Simulation summary

* triclinic RuFeSr₂O₆ in P1, (011̄) surface: r²SCAN (remark: may be polar) surface formation energy 1.41 J/m2
* orthorhombic MoFeF₆ in Imma, (011) surface: r²SCAN+U (remark: may be polar) surface formation energy 0.61 J/m2
* orthorhombic lithium antimonate in Pnna, (101) surface: r²SCAN surface formation energy 1.36 J/m2
* rhombohedral Al₆Fe₃MoSi₂ in R3̄m, (101̄1) surface: r²SCAN surface formation energy 1.57 J/m2
* cubic SnBeNb₆ in Pm3̄, (221) surface: r²SCAN surface formation energy 1.90 J/m2
* orthorhombic NiSrO₂ in Cmcm, (010) surface, without spin polarization: r²SCAN+U surface formation energy 0.70 J/m2
* orthorhombic thorium sesquiselenide in Pnma, (301) surface: r²SCAN surface formation energy 0.79 J/m2
* orthorhombic Au₁₆Cs₁₅ in Pmm2, (110) surface: r²SCAN surface formation energy 0.18 J/m2
* orthorhombic germanium diphosphide in Pnma, (001) surface: r²SCAN surface formation energy 0.05 J/m2
* tetragonal Al₆MoTi in P4/mmm, (112) surface: r²SCAN surface formation energy 1.60 J/m2
* CoCuGa3 in P3m1, (01-11) surface, no spin: r²SCAN surface formation energy 1.32 J/m2
* monoclinic NbZrO₃N in P2₁, (111) surface: r²SCAN surface formation energy 1.34 J/m2
* monoclinic GaNi₂Mn₂As in P2₁/m, (101) surface: r²SCAN surface formation energy 1.19 J/m2
* TiCo2As in Fm-3m, (211) surface: r²SCAN surface formation energy 1.35 J/m2
* cubic Ru₃V in Pm3̄m, (211) surface: r²SCAN surface formation energy 2.82 J/m2
* Ca7Ni13 in Pmna, (010) surface: r²SCAN surface formation energy 0.92 J/m2